ZnSbAsO (space group P4/nmm) by r²SCAN -> formation energy -0.53 eV per atom
CuSb₂GaTe₅ (space group No. 156) by r2SCAN+D3(BJ) (remark: doubtful: it includes the strain energy of another functional's geometry) -> formation energy -0.11 eV per atom
AgLiBeS₂ (space group No. 119) by PBEsol -> formation energy -0.55 eV per atom
NbSi₇C₈ (space group No. 156) by PET-OMAD-S (machine-learned potential) -> formation energy -0.16 eV per atom
HfPtSe₄ (space group No. 10) by rSCAN (remark: doubtful: it includes the strain energy of another functional's geometry) -> formation energy -0.90 eV per atom
RuCo₃Si₈ (space group No. 166) by PBEsol -> formation energy -0.52 eV per atom
Y3NiB5C2 (space group Cmcm) by PBE -> formation energy -0.30 eV per atom
PbMg₃S₂Se₂ (space group No. 65) by RPBE -> formation energy -0.98 eV per atom
Cd₂Si₂As₃I₃ (space group No. 8) by revPBE (remark: doubtful: it includes the strain energy of another functional's geometry) -> formation energy -0.15 eV per atom
Sn4SSeTe2 (space group C2/m) by LDA -> formation energy -0.32 eV per atom
SnSi₂ (space group No. 191) by r²SCAN (remark: doubtful: it relaxed to a cell whose proportions differ from the given one's by over 8%) -> formation energy 0.58 eV per atom
Y₂Sc₃AlN₆ (space group No. 8) by WC (remark: doubtful: it includes the strain energy of another functional's geometry) -> formation energy -1.97 eV per atom
Cu2In2O5 (space group P63/mmc) by PBE -> formation energy -0.93 eV per atom
SrMgSeTe (space group No. 160) by PBE -> formation energy -1.40 eV per atom
HfZr3O8 (space group Pmm2) by r²SCAN -> formation energy -3.54 eV per atom
PbSrSn2O6 (space group P4mm) by r²SCAN (remark: doubtful: it includes the strain energy of another functional's geometry) -> formation energy -1.99 eV per atom
Sr2TiSnS6 (space group P-3m1) by PBE (remark: doubtful: it includes the strain energy of another functional's geometry) -> formation energy -1.20 eV per atom
Ni4AgCuSn2 (space group R3m) by PET-OMat-S (machine-learned potential) -> formation energy 0.02 eV per atom
In4AlP5 (space group R3m) by r²SCAN -> formation energy -0.42 eV per atom
TiCrC₂ (space group No. 123) by LDA (remark: not the ground state; doubtful) -> formation energy -0.38 eV per atom
SnCuO₂ (space group No. 129) by r2SCAN+D3(BJ) (remark: doubtful: it includes the strain energy of another functional's geometry) -> formation energy -1.00 eV per atom
GeHf2N4 (space group P21/m) by PBEsol (remark: doubtful: it includes the strain energy of another functional's geometry) -> formation energy -1.01 eV per atom
PbCaZr2O6 (space group Cmmm) by PBEsol -> formation energy -2.96 eV per atom
Ba₂FeSnO₆ (space group No. 47) by r²SCAN (remark: doubtful: it includes the strain energy of another functional's geometry) -> formation energy -2.32 eV per atom
CdHgSTe (space group No. 160) by PBE -> formation energy -0.29 eV per atom
TaSi (space group No. 65) by r²SCAN (remark: doubtful: it includes the strain energy of another functional's geometry) -> formation energy -0.21 eV per atom
WZrTe4, sheet by PBE -> formation energy -0.36 eV per atom
ZrAlPb₂ (space group No. 51) by PET-OMat-S (machine-learned potential) -> formation energy 0.07 eV per atom
Hf₂GeSiO₈ (space group No. 35) by SevenNet-l3i5 (machine-learned potential) -> formation energy -2.71 eV per atom
HgMgSe₂ (space group No. 186) by PBE+D3(BJ) -> formation energy -0.69 eV per atom
PdCd₃ (space group No. 221) by PBE -> formation energy -0.21 eV per atom
Sn₂Pb₅Si (space group No. 156) by PET-OMat-S (machine-learned potential) -> formation energy 0.30 eV per atom